DFT results

Crystal  System  Theory  Remark  Isotropic ¹¹⁵In hyperfine coupling [MHz]  Principal ¹¹⁵In hyperfine value (smallest in size) [MHz]  Principal ¹¹⁵In hyperfine value (middle in size) [MHz]  Principal ¹¹⁵In hyperfine value (largest in size) [MHz]
amorphous InGaZnO4 of low density (4.75 g/cm³)  In atom (neighbours O at 2.07, 2.08, 2.09 and 2.15 Å; nearest metal Ga at 3.12 Å; 2.27 Å from the defect) at an O vacancy (charge +1; the missing O was bonded to 3 In; nearest metals In at 2.0 Å, In at 2.3 Å, In at 2.4 Å, Ga at 3.3 Å and Ga at 3.7 Å)  HSE06 on r²SCAN geometries  not checked against measurements; a learned potential made the glass; this method's Ga and In couplings were 30 to 70% too small in two measured radicals; the isotropic part lacks core polarization; this form is never the stable one in HSE06  565  534  540  620